DFT results

Q: What does r2SCAN meta-GGA give for Hf2Rh9Sn in P4/mmm?
A: The states at the Fermi level is 0.73 per eV per atom.

Q: What does r2SCAN meta-GGA give for Rh4Zn3Al in P4/mmm?
A: The states at the Fermi level is 0.36 per eV per atom.

Task: estimate the r2SCAN meta-GGA result for VNiAl in Cmcm.
Answer: states at the Fermi level 0.85 per eV per atom

Q: What does r2SCAN meta-GGA give for Zr3ZnN in Cmcm?
A: The states at the Fermi level is 0.67 per eV per atom.

Task: estimate the r2SCAN+rVV10 result for KCeCuTe4 in P4/nmm.
Answer: states at the Fermi level 0.33 per eV per atom

Task: estimate the r2SCAN meta-GGA result for La3Ni2Zn4 in C2/m.
Answer: states at the Fermi level 0.70 per eV per atom

Task: estimate the r2SCAN meta-GGA result for Ag2ZnGa2 in Cmc2_1.
Answer: states at the Fermi level 0.23 per eV per atom

Q: What does r2SCAN meta-GGA give for Ba5PdAu2N in Cmc2_1?
A: The states at the Fermi level is 0.60 per eV per atom.

Task: estimate the r2SCAN meta-GGA result for HfMnIr2 in Pmmm.
Answer: states at the Fermi level 0.27 per eV per atom

Q: What does r2SCAN meta-GGA give for Mg2InTi3S8 in R-3m?
A: The states at the Fermi level is 0.13 per eV per atom.

Task: estimate the r2SCAN meta-GGA result for LaGa4 in Imma.
Answer: states at the Fermi level 0.42 per eV per atom

Task: estimate the r2SCAN+rVV10 result for La2AsSe in I4_1/amd.
Answer: states at the Fermi level 0.38 per eV per atom